First-principles data

Calculations on a single Cu adatom on Ti-substituted Co(0001) (Ti in 1/4 of the top layer) with transition-state theory on r2SCAN+rVV10 with RPBE's prefactor (remark: not checked against measurements; the added element's arrangement is assumed) yield a jump rate per path along the easiest diffusion direction at 25 °C of 260 s⁻¹, a jump rate per path along the easiest diffusion direction at 100 °C of 27000 s⁻¹, a jump rate per path along the easiest diffusion direction at 250 °C of 5.4e+06 s⁻¹ and a jump rate per path along the easiest diffusion direction at 400 °C of 1e+08 s⁻¹. Calculations on a single Ga adatom on clean Si(100)-p(2×2) with buckled dimers with transition-state theory on r2SCAN+rVV10 (remark: this method missed its lab check on barriers; may depend on the cell and k-mesh) yield a jump rate per path along the easiest diffusion direction at 25 °C of 210000 s⁻¹, a jump rate per path along the easiest diffusion direction at 100 °C of 6.1e+06 s⁻¹, a jump rate per path along the easiest diffusion direction at 250 °C of 2.9e+08 s⁻¹ and a jump rate per path along the easiest diffusion direction at 400 °C of 2.4e+09 s⁻¹.